Relaxed structures from a DFT study of a Si dangling bond (backed by two Si and one O) near the interface of HfO2 on Si(001)

They can include metastable forms and reference structures, such as a clean host or a free molecule. Learned potentials proposed many of the starting structures, and made any amorphous part.

A reaction's end (H7Hf39NO90Si104), relaxed in r2SCAN:
241
Lattice="10.8885 0 0 0 10.8885 0 -0.3885 -0.5417 31.6355" pbc="T T T"
O 1.341 9.332 0.158
O 1.207 4.134 0.269
Si 7.651 8.364 0.371
Si 0.17 10.459 0.403
Si 5.379 10.705 0.43
Si 2.415 3.05 0.529
Si 7.463 3.159 0.726
Si 5.838 4.95 0.724
Si -0.008 5.169 0.651
Si 2.408 8.2 0.672
Si 1.252 1.291 1.67
Si 9.341 9.448 1.688
Si 6.562 1.317 1.842
Si 9.321 3.998 1.92
Si 3.989 4.072 1.92
Si 6.715 6.771 1.885
Si 3.948 9.477 1.865
Si 1.162 6.724 1.958
Si 8.034 -0.047 3.103
Si 10.744 2.575 3.137
Si 2.57 -0.01 3.162
Si 5.3 8.098 3.214
Si 10.648 8.125 3.191
Si 5.237 2.631 3.276
Si 2.605 5.414 3.26
Si 8.07 5.446 3.285
Si 9.378 1.27 4.53
Si 1.212 3.987 4.519
Si 1.178 9.495 4.506
Si 6.686 9.485 4.515
Si 3.896 1.284 4.616
Si 6.649 4.035 4.562
Si 3.935 6.774 4.608
Si 9.406 6.774 4.644
Si 5.312 -0.076 5.905
Si 10.722 -0.068 5.912
Si 2.547 2.664 5.939
Si 8.026 2.655 5.89
Si 5.291 5.386 5.939
Si 10.781 5.368 5.917
Si 2.542 8.138 5.901
Si 8.009 8.137 5.932
Si 9.392 4.014 7.248
Si 1.186 1.299 7.275
Si 6.664 1.294 7.271
Si 3.925 4.021 7.298
Si 1.231 6.744 7.289
Si 6.659 6.759 7.275
Si 3.933 9.465 7.258
Si 9.376 9.471 7.301
Si 2.573 -0.059 8.6
Si 5.3 2.649 8.637
Si 10.735 2.669 8.631
Si 8.037 5.385 8.594
Si 5.279 8.098 8.625
Si 10.738 8.096 8.643
Si 8.014 -0.06 8.659
Si 2.584 5.389 8.669
Si 3.91 1.284 9.984
Si 9.385 1.319 9.997
Si 1.204 4.016 10.013
Si 6.684 4.037 9.958
Si 3.967 6.739 10.024
Si 9.386 6.71 9.992
Si 6.628 9.449 10
Si 1.237 9.469 9.972
Si -0.109 -0.036 11.319
Si 8.042 2.711 11.337
Si 7.977 8.034 11.324
Si 2.59 8.115 11.344
Si 5.25 -0.075 11.352
Si 2.569 2.646 11.364
Si 5.337 5.349 11.361
Si -0.141 5.376 11.389
Si 9.379 9.441 12.544
Si 6.603 1.377 12.608
Si 3.96 3.989 12.707
Si 1.274 6.735 12.707
Si 1.215 1.31 12.764
Si 9.39 4.029 12.782
Si 6.677 6.667 12.78
Si 3.91 9.449 12.763
Si 7.996 -0.039 13.77
Si -0.157 8.131 13.929
Si 2.566 -0.043 14.144
Si 5.289 2.643 14.114
Si 2.672 5.371 14.08
Si 5.263 8.022 14.08
Si -0.101 2.707 14.159
Si 8.044 5.33 14.224
Si 6.696 9.509 15.131
Si 9.268 1.238 15.226
Si 9.55 6.76 15.409
Si 1.156 9.426 15.386
Si 3.966 1.262 15.545
Si 1.332 4.082 15.533
Si 6.615 3.94 15.607
Si 3.994 6.679 15.584
Si 8.158 8.315 16.44
Si 10.361 10.582 16.548
Si 2.12 7.68 16.586
Si 5.507 -0.131 16.706
Si 7.669 2.102 16.713
Si 0.503 5.954 16.74
Si 2.926 2.928 16.883
H 9.143 4.398 17.054
Si 5.162 5.167 17.106
O 9.207 9.475 17.19
O 6.622 0.949 17.276
O 7.097 7.593 17.401
O 4.036 3.996 17.549
H 8.477 5.756 17.715
H 8.412 2.454 17.933
N 8.713 4.781 17.889
O 4.965 9.809 17.945
O 10.596 0.44 17.996
H 7.834 4.289 17.991
H 2.314 8.12 17.984
O 2.351 2.282 18.262
O 0.301 5.662 18.317
O 5.733 5.754 18.529
Hf 5.971 8.002 19.057
Hf 9.217 10.269 19.291
O 7.683 9.048 19.433
Hf 0.985 1.419 19.467
O 1.653 10.306 19.546
O 3.893 7.883 19.597
O 10.569 2.879 19.741
Hf 3.655 10.004 19.713
Hf 10.101 4.907 19.832
O 8.071 0.927 19.893
O 4.363 1.057 19.939
O 5.985 3.081 20.017
O 8.611 6.265 19.966
Hf 3.973 3.178 20.251
O 10.091 8.796 20.296
O 2.486 4.563 20.495
Hf 6.826 4.989 20.527
O 5.45 9.704 20.638
O 8.512 3.838 20.691
O 10.468 0.421 20.774
Hf 6.257 0.828 20.82
O 6.498 7.156 20.772
O 2.088 1.988 21.067
O 4.803 5.083 21.099
Hf 3.297 6.624 21.145
Hf 8.382 7.903 21.208
Hf 9.176 2.067 21.373
O 0.282 5.296 21.513
Hf 0.829 9.604 21.48
O 1.483 7.669 21.588
O 2.926 10.092 21.641
O 7.535 9.994 21.925
O 7.278 1.969 22.194
O 4.088 2.865 22.264
Hf 1.597 3.844 22.257
O 4.373 7.673 22.353
O 9.089 6.392 22.483
O -0.251 2.841 22.555
O 6.877 4.952 22.55
O 5.217 0.461 22.677
Hf 3.176 0.889 22.758
O 10.113 8.765 22.822
Hf 5.644 9.117 22.791
O 2.992 5.438 22.941
Hf 0.116 6.776 22.992
O 1.041 -0.232 23.271
Hf 4.98 4.547 23.261
O 7.376 8.018 23.264
O 9.196 0.803 23.414
O 2.012 2.293 23.667
Hf 8.577 9.802 23.739
Hf 0.187 1.503 24.09
Hf 6.751 1.522 24.107
O 0.819 5.067 24.056
Hf 7.806 6.049 24.056
O 1.599 7.757 24.349
O 3.274 -0.229 24.507
O 5.976 3.285 24.453
O 5.691 6.032 24.534
O 6.641 10.394 24.499
O 4.93 8.617 24.774
Hf 2.577 6.021 24.949
O 9.916 6.689 24.866
O 3.64 4.273 25.102
O 8.519 4.455 25.23
Hf 1.638 9.6 25.277
O 0.227 2.884 25.544
O 5.082 1.373 25.597
O 8.856 9.645 25.717
O 0.705 0.424 25.802
O 7.973 1.547 25.772
Hf 10.489 4.827 25.777
O 7.619 7.084 25.869
Hf 4.77 10.31 25.909
Hf 5.637 7.283 26.124
Hf 4.361 3.03 26.424
O 3.622 6.854 26.497
O 1.382 5.673 26.551
Hf 9.39 7.794 26.586
O 0.332 8.73 26.751
O 3.038 9.508 26.798
Hf 7.77 3.316 26.851
O 5.917 4.23 26.912
O 6.204 9.224 27.07
Hf 7.989 -0.106 27.315
Hf 0.458 1.85 27.365
O 2.483 2.724 27.351
O 9.749 3.402 27.363
O 9.869 6.015 27.527
O 9.799 0.521 27.877
O 4.475 0.35 27.951
O 7.069 1.727 28.02
Hf 2.299 6.682 28.126
O 6.087 6.76 28.131
O 8.872 8.926 28.228
O 1.417 0.242 28.557
O 3.649 5.313 28.695
Hf -0.086 9.745 28.692
O 4.713 2.978 28.767
O 7.806 4.347 28.756
Hf 3.107 9.946 28.81
Hf 5.837 4.916 28.893
Hf 10.06 4.64 29.029
O 1.629 8.48 29.01
O 0.507 2.992 29.101
O 6.925 -0.411 29.2
Hf 2.482 3.638 29.166
O 1.172 5.384 29.192
Hf 6.363 8.508 29.191
Hf 5.615 1.192 29.289
O 4.381 8.485 29.273
O 7.493 7.348 30.478
O 10.208 10.236 30.53
O 4.442 -0.008 30.673
O 2.777 2.414 30.726
O 5.344 4.857 30.811
H 7.283 2.28 30.883
O 9.763 5.11 30.933
H 2.666 6.982 31.149
O 6.108 9.015 31.577

A reaction's end (H7Hf39NO90Si104), relaxed in r2SCAN:
241
Lattice="10.8885 0 0 0 10.8885 0 -0.3885 -0.5417 31.6355" pbc="T T T"
O 1.3 9.354 0.151
O 1.167 4.153 0.266
Si 7.615 8.385 0.378
Si 0.134 10.489 0.391
Si 5.333 10.709 0.417
Si 2.384 3.082 0.535
Si 10.848 5.198 0.643
Si 7.418 3.186 0.722
Si 5.804 4.983 0.714
Si 2.364 8.225 0.677
Si 1.209 1.323 1.665
Si 9.298 9.488 1.682
Si 6.505 1.344 1.824
Si 9.276 4.035 1.909
Si 3.947 4.12 1.917
Si 6.668 6.803 1.888
Si 3.898 9.508 1.868
Si 1.113 6.756 1.961
Si 7.983 -0.009 3.095
Si 10.697 2.613 3.13
Si 2.521 0.025 3.162
Si 5.253 8.134 3.217
Si 10.598 8.162 3.188
Si 5.188 2.667 3.265
Si 2.558 5.454 3.263
Si 8.023 5.479 3.282
Si 9.322 1.316 4.525
Si 1.159 4.027 4.516
Si 1.124 9.535 4.505
Si 6.634 9.529 4.513
Si 3.842 1.329 4.611
Si 6.595 4.074 4.555
Si 3.88 6.818 4.612
Si 9.351 6.816 4.64
Si 5.257 -0.028 5.903
Si 10.665 -0.025 5.907
Si 2.492 2.707 5.937
Si 7.969 2.702 5.888
Si 5.237 5.427 5.935
Si 10.725 5.412 5.913
Si 2.484 8.183 5.905
Si 7.954 8.181 5.929
Si 9.328 4.067 7.247
Si 1.126 1.346 7.271
Si 6.604 1.348 7.271
Si 3.865 4.07 7.296
Si 1.167 6.79 7.29
Si 6.597 6.81 7.271
Si 3.872 9.518 7.256
Si 9.316 9.519 7.299
Si 2.513 -0.006 8.603
Si 5.238 2.704 8.641
Si 10.666 2.714 8.624
Si 7.977 5.446 8.595
Si 10.674 8.146 8.646
Si 5.215 8.15 8.622
Si 7.951 -0.008 8.655
Si 2.519 5.435 8.667
Si 3.845 1.342 9.99
Si 9.322 1.366 9.998
Si 1.128 4.064 10.003
Si 6.62 4.103 9.956
Si 3.894 6.797 10.018
Si 9.312 6.778 10.006
Si 1.173 9.521 9.972
Si 6.557 9.511 9.994
Si 10.715 0.007 11.325
Si 7.976 2.769 11.325
Si 7.901 8.12 11.337
Si 2.522 8.171 11.349
Si 5.184 -0.021 11.359
Si 2.481 2.695 11.36
Si 5.266 5.421 11.356
Si 10.68 5.429 11.382
Si 6.541 1.441 12.601
Si 9.308 9.515 12.58
Si 3.868 4.059 12.673
Si 1.197 6.792 12.704
Si 1.144 1.346 12.777
Si 9.326 4.078 12.769
Si 6.579 6.769 12.781
Si 3.838 9.506 12.776
Si 7.954 0.079 13.807
Si 10.64 8.155 13.948
Si 5.178 2.702 14.061
Si 2.611 5.446 14.068
Si 5.178 8.117 14.137
Si 2.488 -0.016 14.176
Si -0.17 2.75 14.156
Si 7.954 5.406 14.16
Si 6.651 9.624 15.148
Si 9.18 1.361 15.324
Si 9.43 6.768 15.414
Si 1.059 9.438 15.418
Si 3.915 1.312 15.543
Si 1.297 4.123 15.488
Si 6.474 4.075 15.47
Si 3.869 6.757 15.631
Si 8.078 8.359 16.419
Si 10.272 -0.273 16.565
Si 5.522 0.022 16.744
Si 7.536 2.412 16.707
Si 0.307 5.868 16.737
Si 1.93 7.647 16.663
Si 2.888 2.971 16.885
H 10.626 2.59 17.087
Si 5.101 5.224 17.071
O 9.133 9.495 17.202
O 6.568 1.197 17.305
O 6.943 7.659 17.306
H -0.089 3.146 17.548
O 4.017 4.019 17.551
H 8.657 4.15 17.671
O 10.571 0.386 18.048
N 8.1 3.379 18.034
O 4.991 9.927 17.963
H 2.129 8.088 18.062
O -0.05 5.363 18.238
O 2.349 2.325 18.294
O 5.706 5.761 18.496
H 8.657 2.861 18.707
Hf 5.957 7.982 19.023
Hf 9.213 10.219 19.335
O 7.703 8.968 19.402
Hf 0.989 1.39 19.471
O 3.897 7.885 19.566
O 1.673 10.3 19.551
Hf 3.677 9.997 19.709
O 10.555 2.826 19.838
O 8.588 6.121 19.835
O 8.1 0.927 19.882
O 4.324 1.051 19.955
Hf 10.128 4.857 20.05
O 5.972 2.962 20.109
Hf 3.933 3.154 20.211
O 10.103 8.728 20.326
Hf 6.847 4.9 20.388
O 2.478 4.546 20.492
O 5.487 9.71 20.628
O 6.517 7.081 20.701
O 10.489 0.362 20.802
Hf 6.256 0.886 20.787
O 8.548 3.795 20.82
O 4.824 5.042 21.015
O 2.078 1.954 21.079
Hf 3.346 6.605 21.128
Hf 8.361 7.82 21.156
Hf 9.23 1.988 21.458
Hf 0.863 9.577 21.491
O 0.39 5.28 21.587
O 1.533 7.645 21.578
O 2.956 10.053 21.642
O 7.638 9.906 21.875
O 7.32 1.906 22.216
O 4.011 2.898 22.251
Hf 1.702 3.802 22.322
O 4.445 7.652 22.315
O 9.166 6.356 22.407
O 6.897 4.968 22.471
O -0.19 2.825 22.597
O 5.239 0.47 22.65
Hf 3.197 0.857 22.748
Hf 5.696 9.116 22.756
O 3.059 5.446 22.937
O 10.221 8.75 22.889
Hf 0.186 6.777 23.017
Hf 5.035 4.54 23.203
O 7.418 7.957 23.215
O 1.101 -0.236 23.27
O 9.261 0.761 23.407
O 2.066 2.249 23.717
Hf 8.631 9.754 23.71
Hf 7.85 6.003 24.002
Hf 0.235 1.479 24.119
Hf 6.772 1.485 24.117
O 0.893 5.045 24.082
O 5.978 3.25 24.394
O 1.662 7.734 24.351
O 6.683 10.347 24.427
O 3.318 -0.261 24.498
O 5.743 5.987 24.514
O 9.952 6.656 24.841
O 4.975 8.586 24.754
Hf 2.64 5.997 24.963
O 3.67 4.244 25.1
O 8.56 4.423 25.214
Hf 1.67 9.578 25.273
O 5.135 1.332 25.603
O 0.272 2.869 25.563
O 8.873 9.626 25.703
O 0.75 0.403 25.819
O 8.003 1.518 25.767
Hf 10.534 4.813 25.778
O 7.669 7.058 25.818
Hf 4.788 10.268 25.905
Hf 5.695 7.253 26.093
Hf 4.391 2.999 26.408
O 3.683 6.841 26.499
O 1.427 5.68 26.562
Hf 9.422 7.78 26.569
O 0.359 8.713 26.733
O 3.059 9.491 26.796
Hf 7.815 3.293 26.855
O 5.952 4.185 26.898
O 6.24 9.197 27.052
Hf 8.023 -0.136 27.315
Hf 0.494 1.834 27.38
O 2.525 2.698 27.355
O 9.787 3.392 27.368
O 9.901 6.001 27.513
O 4.506 0.323 27.945
O 9.829 0.504 27.867
O 7.108 1.699 28.021
Hf 2.362 6.688 28.131
O 6.142 6.731 28.105
O 8.909 8.904 28.214
O 1.443 0.23 28.568
O 7.837 4.326 28.747
O 3.694 5.293 28.677
Hf -0.062 9.726 28.695
O 4.749 2.954 28.778
Hf 3.13 9.942 28.824
Hf 5.872 4.891 28.883
Hf 10.109 4.642 29.025
O 1.643 8.476 29.012
O 0.546 2.991 29.101
O 6.941 -0.448 29.196
Hf 2.523 3.634 29.162
O 1.219 5.384 29.192
O 4.367 8.42 29.224
Hf 6.353 8.478 29.174
Hf 5.649 1.168 29.281
O 7.474 7.359 30.489
O 10.191 10.257 30.51
O 4.403 -0.046 30.629
O 2.776 2.439 30.747
O 5.353 4.882 30.795
H 7.24 2.309 30.876
O 9.761 5.142 30.91
H 2.632 7.003 31.161
O 6.061 9.017 31.572

A reaction's end (H7Hf39NO90Si104), relaxed in HSE06:
241
Lattice="10.8885 0 0 0 10.8885 0 -0.3885 -0.5417 31.6355" pbc="T T T"
O 1.349 9.343 0.186
O 1.201 4.131 0.306
Si 7.652 8.38 0.395
Si 0.177 10.466 0.414
Si 5.395 10.723 0.458
Si 2.413 3.056 0.553
Si 5.845 4.952 0.747
Si -0.008 5.173 0.666
Si 2.412 8.213 0.704
Si 7.464 3.168 0.771
Si 1.25 1.298 1.69
Si 9.346 9.46 1.705
Si 6.566 1.325 1.881
Si 9.323 4.012 1.946
Si 3.991 4.077 1.938
Si 6.714 6.782 1.901
Si 3.953 9.494 1.886
Si 1.16 6.731 1.975
Si 8.041 -0.042 3.125
Si 2.57 -0.001 3.18
Si 10.745 2.583 3.154
Si 5.3 8.107 3.229
Si 10.646 8.131 3.205
Si 5.234 2.639 3.298
Si 2.605 5.421 3.272
Si 8.067 5.458 3.3
Si 9.38 1.279 4.546
Si 1.213 3.993 4.529
Si 1.178 9.501 4.516
Si 6.688 9.49 4.528
Si 3.892 1.292 4.633
Si 6.648 4.044 4.573
Si 3.933 6.782 4.618
Si 9.404 6.783 4.658
Si 5.311 -0.071 5.912
Si 10.723 -0.064 5.921
Si 8.023 2.662 5.897
Si 5.288 5.392 5.946
Si 10.78 5.373 5.922
Si 2.538 8.143 5.908
Si 8.007 8.143 5.943
Si 2.544 2.671 5.95
Si 1.184 1.303 7.281
Si 6.662 1.299 7.274
Si 3.923 4.027 7.303
Si 9.39 4.019 7.251
Si 1.229 6.748 7.293
Si 6.655 6.764 7.28
Si 3.931 9.468 7.261
Si 9.374 9.477 7.306
Si 2.57 -0.056 8.599
Si 5.297 2.652 8.637
Si 10.73 2.672 8.631
Si 8.034 5.388 8.592
Si 5.275 8.102 8.626
Si 10.734 8.099 8.643
Si 8.009 -0.056 8.66
Si 2.58 5.393 8.67
Si 3.907 1.286 9.979
Si 9.381 1.322 9.994
Si 1.2 4.018 10.009
Si 6.681 4.039 9.953
Si 3.963 6.742 10.021
Si 9.382 6.712 9.987
Si 1.233 9.471 9.967
Si 6.623 9.453 9.996
Si 5.245 -0.074 11.346
Si -0.115 -0.037 11.311
Si 8.037 2.713 11.329
Si 7.971 8.034 11.314
Si 2.584 8.117 11.335
Si 2.563 2.644 11.353
Si 5.332 5.35 11.352
Si 10.741 5.377 11.38
Si 9.372 9.439 12.533
Si 6.6 1.378 12.597
Si 3.955 3.986 12.69
Si 1.267 6.736 12.694
Si 1.209 1.308 12.751
Si 9.384 4.029 12.771
Si 6.672 6.669 12.767
Si 3.904 9.449 12.752
Si 7.989 -0.042 13.755
Si -0.166 8.128 13.914
Si 2.558 -0.046 14.13
Si 5.284 2.643 14.095
Si -0.108 2.704 14.139
Si 2.663 5.367 14.054
Si 5.256 8.02 14.063
Si 8.037 5.331 14.207
Si 6.686 9.508 15.117
Si 9.264 1.235 15.207
Si 9.54 6.759 15.393
Si 1.145 9.42 15.369
Si 3.961 1.262 15.518
Si 1.325 4.08 15.503
Si 6.606 3.946 15.584
Si 3.983 6.669 15.552
Si 8.151 8.318 16.425
Si 10.353 10.578 16.535
Si 2.11 7.665 16.554
Si 5.498 -0.126 16.688
Si 7.661 2.107 16.678
Si 0.491 5.942 16.713
Si 2.916 2.924 16.851
H 9.136 4.412 17.043
Si 5.144 5.166 17.081
O 6.612 0.961 17.237
O 9.199 9.476 17.176
O 7.093 7.609 17.392
O 4.024 3.992 17.508
H 8.456 5.756 17.713
H 8.402 2.458 17.901
N 8.695 4.782 17.877
O 4.961 9.828 17.937
O 10.594 0.426 17.984
H 7.821 4.282 17.966
H 2.327 8.093 17.951
O 2.329 2.266 18.215
O 0.286 5.644 18.285
O 5.707 5.762 18.497
Hf 5.969 8.001 19.048
Hf 9.218 10.264 19.283
O 7.687 9.038 19.436
Hf 0.99 1.418 19.451
O 1.659 10.31 19.54
O 3.892 7.895 19.593
O 10.571 2.873 19.739
Hf 3.662 10.011 19.714
Hf 10.099 4.899 19.817
O 8.073 0.916 19.895
O 4.371 1.063 19.956
O 5.988 3.088 20.032
O 8.615 6.254 19.972
Hf 3.984 3.184 20.275
O 10.087 8.798 20.296
O 2.497 4.571 20.502
Hf 6.832 4.983 20.541
O 5.454 9.705 20.635
O 8.519 3.832 20.686
O 10.474 0.419 20.757
Hf 6.263 0.816 20.831
O 6.501 7.142 20.752
O 2.097 2.002 21.049
O 4.809 5.084 21.11
Hf 3.302 6.627 21.145
Hf 8.379 7.897 21.201
Hf 9.182 2.062 21.364
O 0.279 5.293 21.503
Hf 0.827 9.604 21.472
O 1.482 7.669 21.586
O 2.92 10.098 21.633
O 7.526 9.991 21.932
O 7.29 1.953 22.203
O 4.087 2.869 22.275
Hf 1.593 3.847 22.252
O 4.377 7.676 22.349
O -0.248 2.833 22.549
O 9.089 6.396 22.485
O 6.88 4.945 22.559
O 5.215 0.46 22.681
Hf 3.172 0.888 22.753
O 10.115 8.765 22.818
Hf 5.644 9.118 22.798
O 2.993 5.445 22.941
Hf 0.113 6.775 22.986
O 1.05 -0.232 23.267
Hf 4.979 4.553 23.269
O 7.377 8.015 23.257
O 9.214 0.788 23.412
O 2.008 2.292 23.652
Hf 8.575 9.798 23.736
Hf 0.19 1.501 24.085
Hf 6.736 1.52 24.113
O 0.82 5.071 24.052
Hf 7.81 6.048 24.061
O 1.593 7.756 24.348
O 3.281 -0.235 24.502
O 5.953 3.277 24.463
O 5.705 6.028 24.541
O 6.641 10.393 24.495
O 4.94 8.609 24.781
Hf 2.571 6.023 24.946
O 9.913 6.68 24.865
O 3.642 4.284 25.099
O 8.521 4.451 25.24
Hf 1.64 9.603 25.268
O 0.226 2.879 25.543
O 5.081 1.365 25.609
O 8.852 9.635 25.714
O 0.715 0.427 25.794
O 7.961 1.543 25.773
Hf 10.49 4.822 25.777
O 7.624 7.082 25.872
Hf 4.774 10.301 25.909
Hf 5.644 7.276 26.135
Hf 4.368 3.036 26.413
O 1.384 5.671 26.548
O 3.622 6.848 26.497
Hf 9.399 7.791 26.582
O 0.33 8.739 26.743
O 3.042 9.507 26.789
Hf 7.78 3.309 26.866
O 5.925 4.214 26.926
O 6.201 9.208 27.073
Hf 8.002 -0.112 27.319
Hf 0.47 1.845 27.361
O 2.496 2.719 27.351
O 9.762 3.404 27.365
O 9.88 6.011 27.528
O 9.814 0.514 27.872
O 4.489 0.329 27.959
O 7.095 1.717 28.035
Hf 2.303 6.662 28.123
O 6.083 6.75 28.146
O 8.889 8.926 28.223
O 1.425 0.232 28.554
O 3.656 5.296 28.698
Hf -0.079 9.741 28.693
O 4.721 2.961 28.776
O 7.813 4.34 28.757
Hf 3.109 9.935 28.791
Hf 5.838 4.899 28.907
Hf 10.072 4.635 29.032
O 1.637 8.465 28.992
O 0.518 2.986 29.094
O 6.937 -0.424 29.192
Hf 2.491 3.624 29.172
O 1.185 5.366 29.192
Hf 6.362 8.503 29.198
Hf 5.629 1.176 29.289
O 4.388 8.499 29.296
O 7.488 7.368 30.503
O 10.229 10.231 30.537
O 4.483 0.019 30.702
O 2.765 2.424 30.749
O 5.362 4.832 30.827
H 7.289 2.283 30.932
O 9.78 5.098 30.938
H 2.668 6.997 31.181
O 6.118 9.031 31.613

A reaction's end (H7Hf39NO90Si104), relaxed in HSE06:
241
Lattice="10.8885 0 0 0 10.8885 0 -0.3885 -0.5417 31.6355" pbc="T T T"
O 1.306 9.363 0.182
O 1.159 4.147 0.301
Si 7.614 8.401 0.4
Si 0.139 10.496 0.402
Si 5.34 10.721 0.438
Si 2.381 3.087 0.558
Si 5.808 4.987 0.735
Si 10.846 5.201 0.657
Si 2.364 8.236 0.71
Si 7.417 3.196 0.764
Si 1.206 1.329 1.684
Si 9.301 9.499 1.697
Si 6.503 1.35 1.855
Si 9.276 4.048 1.933
Si 3.947 4.126 1.934
Si 6.665 6.814 1.903
Si 3.9 9.522 1.889
Si 1.108 6.76 1.978
Si 7.985 -0.003 3.113
Si 10.696 2.62 3.145
Si 2.519 0.034 3.179
Si 5.251 8.142 3.232
Si 10.593 8.169 3.201
Si 5.182 2.674 3.284
Si 2.557 5.459 3.276
Si 8.019 5.49 3.296
Si 9.32 1.324 4.538
Si 1.157 4.033 4.527
Si 1.121 9.54 4.514
Si 6.633 9.535 4.525
Si 3.838 1.336 4.628
Si 6.592 4.082 4.565
Si 3.877 6.825 4.623
Si 9.347 6.825 4.654
Si 5.255 -0.023 5.91
Si 10.662 -0.02 5.914
Si 2.487 2.714 5.948
Si 7.965 2.708 5.894
Si 5.233 5.432 5.942
Si 10.722 5.417 5.919
Si 2.479 8.188 5.912
Si 7.95 8.188 5.94
Si 1.121 1.35 7.277
Si 6.6 1.353 7.274
Si 3.862 4.075 7.301
Si 9.324 4.072 7.25
Si 1.163 6.794 7.294
Si 6.592 6.814 7.276
Si 3.869 9.522 7.259
Si 9.312 9.525 7.304
Si 2.508 -0.004 8.602
Si 5.233 2.707 8.641
Si 10.66 2.718 8.623
Si 7.972 5.449 8.595
Si 10.669 8.149 8.646
Si 5.209 8.154 8.622
Si 7.946 -0.003 8.655
Si 2.514 5.44 8.668
Si 3.84 1.344 9.986
Si 9.316 1.37 9.995
Si 1.122 4.066 9.999
Si 6.615 4.106 9.952
Si 3.888 6.8 10.016
Si 9.307 6.78 10.002
Si 1.168 9.524 9.968
Si 6.551 9.515 9.99
Si 10.708 0.008 11.317
Si 2.474 2.694 11.35
Si 7.97 2.772 11.318
Si 5.26 5.423 11.348
Si 7.894 8.121 11.327
Si 2.516 8.174 11.342
Si 5.178 -0.019 11.352
Si 10.674 5.431 11.374
Si 6.535 1.443 12.59
Si 9.3 9.515 12.567
Si 3.861 4.058 12.658
Si 1.19 6.792 12.693
Si 1.137 1.346 12.766
Si 9.32 4.08 12.76
Si 6.573 6.771 12.769
Si 3.831 9.508 12.765
Si 7.945 0.077 13.792
Si 10.632 8.155 13.93
Si 5.172 2.705 14.044
Si 2.6 5.441 14.05
Si 10.711 2.749 14.141
Si 7.947 5.409 14.145
Si 5.171 8.116 14.12
Si 2.481 -0.015 14.162
Si 6.64 9.623 15.133
Si 9.175 1.358 15.305
Si 9.423 6.774 15.396
Si 1.05 9.435 15.397
Si 3.909 1.316 15.521
Si 1.286 4.121 15.472
Si 6.467 4.079 15.452
Si 3.861 6.749 15.601
Si 8.072 8.365 16.404
Si 10.265 -0.276 16.552
Si 1.924 7.639 16.63
Si 5.51 0.025 16.724
Si 7.529 2.409 16.676
Si 0.297 5.868 16.715
Si 2.88 2.971 16.863
H 10.616 2.59 17.042
Si 5.09 5.226 17.051
O 9.125 9.498 17.188
O 6.562 1.198 17.269
O 6.94 7.678 17.299
H -0.093 3.146 17.504
O 4.005 4.024 17.515
H 8.657 4.13 17.649
O 10.572 0.376 18.034
N 8.096 3.363 18.005
H 2.143 8.076 18.026
O 4.979 9.945 17.952
O -0.066 5.367 18.214
O 2.341 2.317 18.264
O 5.689 5.769 18.473
H 8.636 2.841 18.686
Hf 5.959 7.978 19.018
Hf 9.215 10.214 19.325
O 7.711 8.956 19.406
Hf 0.995 1.387 19.456
O 1.68 10.304 19.544
O 3.9 7.895 19.563
Hf 3.685 10.003 19.709
O 10.557 2.82 19.824
O 8.594 6.111 19.849
O 8.101 0.912 19.889
O 4.329 1.057 19.972
Hf 10.133 4.847 20.03
O 5.973 2.963 20.126
Hf 3.939 3.158 20.23
O 10.101 8.732 20.327
Hf 6.853 4.897 20.407
O 2.487 4.556 20.498
O 5.493 9.715 20.623
O 6.523 7.07 20.689
O 10.496 0.361 20.784
Hf 6.258 0.884 20.798
O 8.555 3.786 20.806
O 4.829 5.042 21.024
O 2.084 1.968 21.063
Hf 3.351 6.61 21.128
Hf 8.363 7.815 21.154
Hf 9.236 1.981 21.449
Hf 0.862 9.576 21.484
O 0.383 5.276 21.577
O 1.532 7.644 21.576
O 2.95 10.058 21.634
O 7.632 9.896 21.883
O 7.331 1.894 22.228
O 4.006 2.904 22.259
Hf 1.7 3.806 22.318
O 4.45 7.657 22.311
O 9.165 6.361 22.416
O 6.9 4.958 22.481
O -0.186 2.818 22.588
O 5.237 0.47 22.654
Hf 3.192 0.854 22.744
Hf 5.7 9.115 22.761
O 3.061 5.455 22.935
O 10.225 8.749 22.884
Hf 0.184 6.776 23.013
Hf 5.031 4.547 23.21
O 7.421 7.953 23.215
O 1.111 -0.234 23.265
O 9.281 0.747 23.399
O 2.063 2.247 23.705
Hf 8.631 9.751 23.707
Hf 7.855 6.001 24.01
Hf 0.239 1.478 24.113
Hf 6.758 1.483 24.124
O 0.896 5.049 24.079
O 5.946 3.239 24.405
O 1.656 7.735 24.351
O 6.687 10.346 24.422
O 3.325 -0.268 24.495
O 5.758 5.983 24.521
O 9.953 6.647 24.843
O 4.988 8.579 24.761
Hf 2.635 6.004 24.96
O 3.671 4.258 25.092
O 8.564 4.418 25.227
Hf 1.675 9.581 25.269
O 5.135 1.32 25.617
O 0.273 2.863 25.561
O 8.872 9.615 25.702
O 0.759 0.405 25.81
O 7.993 1.514 25.768
Hf 10.538 4.808 25.78
O 7.676 7.053 25.824
Hf 4.79 10.258 25.908
Hf 5.704 7.246 26.102
Hf 4.4 3.006 26.389
O 3.685 6.837 26.497
O 1.432 5.68 26.56
Hf 9.433 7.776 26.566
O 0.36 8.721 26.73
O 3.063 9.492 26.793
Hf 7.828 3.284 26.871
O 5.962 4.166 26.912
O 6.24 9.181 27.055
Hf 8.038 -0.144 27.318
Hf 0.51 1.829 27.375
O 2.543 2.694 27.353
O 9.803 3.393 27.371
O 9.914 5.996 27.515
O 9.846 0.498 27.863
O 4.522 0.3 27.954
O 7.133 1.687 28.035
Hf 2.371 6.671 28.13
O 6.143 6.719 28.118
O 8.927 8.904 28.209
O 1.454 0.22 28.565
O 7.845 4.317 28.75
O 3.706 5.277 28.677
Hf -0.051 9.724 28.696
O 4.761 2.937 28.793
Hf 3.137 9.933 28.818
Hf 5.875 4.873 28.897
Hf 10.127 4.636 29.028
O 1.654 8.464 29
O 0.563 2.986 29.093
O 6.953 -0.463 29.19
Hf 2.538 3.62 29.166
O 1.237 5.369 29.192
O 4.375 8.423 29.237
Hf 6.355 8.47 29.179
Hf 5.665 1.151 29.281
O 7.469 7.377 30.514
O 10.213 10.252 30.517
O 4.428 -0.035 30.646
O 2.765 2.449 30.77
O 5.367 4.863 30.811
H 7.244 2.315 30.921
O 9.779 5.131 30.913
H 2.631 7.016 31.195
O 6.066 9.031 31.606
